crystal & symmetry & case & method & shear modulus [GPa] & Young's modulus [GPa] \\
\hline
CsYMo$_2$O$_8$ & #13 & - & r2SCAN & 16 & 41 \\
Tb5Au2Bi & I4/mcm & - & r2SCAN & 26 & 68 \\
potassium pentafluoroaluminate & #123 & - & r2SCAN & 18 & 46 \\
Ti5Sn3O & P63/mcm & - & r2SCAN & 70 & 177 \\
Ag4Sn3Se8 & R-3m & - & r²SCAN+rVV10 & 13 & 36 \\
MoPd$_4$ & #166 & - & r2SCAN & 53 & 145 \\
Ca$_2$SF$_2$ & #164 & - & r2SCAN & 43 & 108 \\
Pt$_5$SnSi & #123 & - & r2SCAN & 76 & 205 \\
BiNiO4 & I41md & - & r²SCAN+U & 57 & 151 \\
Ca$_3$Ni$_2$As$_3$ & #63 & - & r2SCAN & 40 & 99 \\
Pd2As & Cmc21 & - & r2SCAN & 32 & 88 \\
NaFeO2 & P41212 & - & r²SCAN+U & 22 & 61 \\
Ca$_2$PbSnTe$_4$ & #123 & - & r²SCAN+rVV10 & 26 & 65 \\
Nd$_4$PTe$_3$ & #65 & - & r2SCAN & 36 & 90 \\
osmium diselenide & #205 & - & r2SCAN & 118 & 289 \\
Ho$_4$BiS$_2$ & #63 & - & r2SCAN & 40 & 104 \\
Ga4TeSe3 & Cm & - & r²SCAN+rVV10 & 18 & 45 \\
SrCu$_6$Si$_2$ & #123 & - & r2SCAN & 56 & 142 \\
Fe$_2$Co$_2$Al$_7$ & #12 & - & r2SCAN & 91 & 223 \\
Nd5AgTe4 & I4/m & - & r2SCAN & 29 & 75 \\
Li$_2$NiW$_2$O$_8$ & #2 & - & r²SCAN+U & 68 & 172 \\
Mn$_2$VSbO$_6$ & #1 & - & r²SCAN+U & 58 & 156 \\
Na2AlBO4 & I-4 & no spin & r2SCAN & 60.5 & 154 \\
Ca$_3$In$_2$O$_6$ & #26 & - & r2SCAN & 60 & 156 \\